Task: estimate the r2SCAN result for La4GePTe2 (space group Cmmm).
Answer: heat of formation -1.61 eV atom⁻¹

Task: estimate the vdW-DF2 result for MnCuCo4Sn2 (space group P4/mmm) (2/2 SL).
Answer: mean atomic volume 14.5 A^3/atom

Q: What does OFR2 give for Mg2Ag3In (space group P-3m1) (remark: doubtful: it includes the strain energy of another functional's geometry)?
A: The heat of formation is -0.17 eV atom⁻¹.

Q: What does LDA give for MnNiAl2 (space group P4/mmm)?
A: The D(E) averaged from about 0.4 eV below to about 0.4 eV above E_F is 0.556 states/eV per atom, the spin polarisation near the Fermi level is -32.49 % and the maximum local spin moment is 1.886 μ_B.

Task: estimate the LDA result for a freestanding sheet of PbZnSeTe (bilayer, 180° twist, Se on top of Zn) (remark: doubtful).
Answer: ionization energy 5.63 eV

Task: estimate the r2SCAN result for Pd6SeS (space group C2/m) (2 + 2 superlattice).
Answer: ρ 9.566 g cm⁻³, mean nearest-neighbor separation 2.365 Å, unit cell dimension a 5.444 Å, b-axis length 7.554 Å, unit-cell edge length c 12.66 Å and cell angle beta (conventional cell) 90.10 deg

Q: What does r2SCAN give for Sc2Ru3Co (space group R-3m)?
A: The heat of formation is -0.38 eV atom⁻¹.

Task: estimate the LDA result for Ta2WFe (space group P4/mmm).
Answer: elastic stiffness constant C13 178.9 GPa, elastic stiffness constant C33 439.8 GPa, elastic stiffness constant C44 69.53 GPa, highest phonon frequency at q = 0 for the cell used in the calculation 238.4 cm^-1, maximum local spin moment 0.639 μ_B and magnetocrystalline anisotropy energy E_MCA (positive favors an easy axis) 0.110 meV atom⁻¹

Task: estimate the PBEsol result for MgZnC (space group P4/nmm) (3/3 SL).
Answer: absorption edge at α = 10 μm⁻¹ 2.040 eV, optical reflectivity at a wavelength of 589 nm 34.97 %, real refractive index (589 nm) 3.816, extinction coefficient at 589 nm 0.528, real refractive index (193 nm) 1.863 and extinction coefficient at 193 nm 2.528

Task: estimate the HISS result for CaLiGa3 (space group I-4m2).
Answer: D(E) averaged from about 0.4 eV below to about 0.4 eV above E_F 0.283 states/eV per atom

Q: What does EAM (force field) give for MoWCo8Pt2 (space group Pmn2_1) (2/2 SL)?
A: The incompressibility is 218 GPa.

Task: estimate the PBEsol result for CsBiTe2 (space group R3m).
Answer: heat of formation -0.61 eV atom⁻¹

Q: What does r2SCAN give for LuIrAl2 (space group Cmcm)?
A: The mean atomic volume is 18.2 A^3/atom.

Task: estimate the r2SCAN result for Ta5Nb5Ru2 (space group P2/c) (2 + 2 superlattice).
Answer: ρ 12.68 g cm⁻³, mean nearest-neighbor separation 2.779 Å, unit cell dimension a 6.487 Å, b-axis length 6.503 Å, unit-cell edge length c 10.31 Å and cell angle beta (conventional cell) 108.8 deg

Task: estimate the PET-OMat-S (machine-learned potential) result for Fe2NiAl (space group F-43m).
Answer: Hill-averaged Poisson ratio 0.284, longitudinal sound velocity v_l (polycrystalline) 6.314 km s⁻¹, transverse acoustic velocity v_T in polycrystalline form 3.468 km s⁻¹ and Debye characteristic temperature from elastic data 507.2 K

Q: What does r2SCAN give for orthorhombic copper germanium selenide?
A: The D(E) averaged from about 0.4 eV below to about 0.4 eV above E_F is 0.172 states/eV per atom.